Simulation summary

## amorphous InGaZnO₄ with a low mass density of 5.24 g cm⁻³, O atom (neighbours Ga at 1.89 Å (which has 4 O), Ga at 2.00 Å (3 O), In at 2.16 Å (5 O); 2.86 Å from the defect) at an O vacancy (charge 0; the missing O was bonded to 1 Ga and 2 Zn; nearest metals Ga at 1.4 Å, Zn at 1.6 Å, Zn at 2.4 Å, Zn at 3.2 Å and In at 3.5 Å), broadened by 1 eV, energy scale aligned to the experimental peak of ZnO
r2SCAN with a full core hole results
remark: not checked against measurements; a learned potential made the glass
peak cross-section of the O K-edge absorption (1st of 3 peaks): 1.11 Mb
peak cross-section of the O K-edge absorption (2nd of 3 peaks): 0.78 Mb
peak cross-section of the O K-edge absorption (3rd of 3 peaks): 0.71 Mb

## CHOH on Cp-precovered Ru(0001) (1.9 Cp/nm²), A = 1.59 nm²
rev-vdW-DF2 results
remark: this method missed its lab check on clean surfaces; an adsorbed state may be short-lived
formation energy (against CH4(g), H2O(g) and H2(g)): 1.20 eV

## CuF(OH) → Cu(OH) + F (gas phase)
r2SCAN-D4//ωB97X-D3(BJ) results
remark: not checked against measurements; the double hybrid and the other functionals disagree
bond dissociation energy at 0 K: 4.35 eV

## gas-phase reaction NbF5(NCMe) → NbF5 + MeCN, NCMe: acetonitrile
ωB97M(2)//PBE0-D3(BJ) results
remark: not checked against measurements
bond dissociation enthalpy at 298 K: 83.2 kJ/mol